First-principles data

SiOCH, modeled as methylated amorphous SiO₂ with 2.8 Si-CH₃ and 1.4 OH per nm², reaction Si(NCO)4 → SiC4N4O4(CH3)* (in which the surface's Si-C bond parts, with what it took from the surface in brackets), 1.45 nm² surface unit cell by rev-vdW-DF2//r2SCAN+rVV10 (remark: not checked against measurements; one patch of a glass that a learned potential made; the slab may have a lower form) => ΔE_r for forming the adsorbed products from the non-interacting reactants -1.03 eV
clean ruthenium (0001) surface, reaction Ru(tmm)(CO)3 → Ru(tmm)(CO)2* + CO* (Ru(tmm)(CO)3 = tricarbonyl(trimethylenemethane)ruthenium) at a full inhibitor layer of imidazole (bound by imidazole → C3H3N2* + ½ H2; 4.4 per nm²), less one molecule per cell,, 1.57 nm² surface unit cell by r2SCAN+rVV10 (remark: not checked against measurements; the inhibitors move aside, over an unknown barrier) => ΔE_r for forming the adsorbed products from the non-interacting reactants -0.54 eV
surface-hydroxylated (-111)-oriented monoclinic HfO₂ carrying 2.3 terminally bound and 2.3 bridged OH per nm², reaction O-H* + RuO4 → O-RuO3(OH)*, 1.31 nm² surface unit cell by ωB97M-V//r2SCAN+rVV10 (remark: not checked against measurements; its electronic state is in doubt; other bonds change too; the reference surface relaxed to a lower form; the surface rearranged as it relaxed) => ΔE_r for forming the adsorbed products from the non-interacting reactants -0.64 eV
Cl-covered Cu(100) (θ = 0.5 ML, fourfold hollow, c(2×2)), reaction RuO4 → RuO3* + O*, 1.01 nm² surface unit cell by rev-vdW-DF2//r2SCAN+rVV10 (remark: not checked against measurements; other bonds change too) => energy of the adsorbed products relative to the separated reactants, with surface annealing 0.08 eV